crystal; symmetry; case; functional; remark; result
clean Cu(110); -; ordered monolayer of the thiol C6H6S (R-SH → RS* + ½ H2, R = phenyl), 3.19 molecules per nm², 2 per cell; optB88-vdW on rev-vdW-DF2 geometries; "this kind of calculation missed its lab check; without the metal adatoms that real thiolates bind; such changes were mostly too negative; noisy by about 0.05 eV; a thicker slab binds a little more weakly; a ring has leant over, and binds through its carbons"; change in work function on coating -0.57 eV
Ni3Si; Pm-3m; Li migration by the vacancy mechanism, on Ni's site, paired with a vacancy of Ni; optB86b-vdW on r²SCAN geometries; "the same calculation in r2SCAN missed its lab check; an upper bound"; activation energy of diffusion at a fixed vacancy concentration 0.87 eV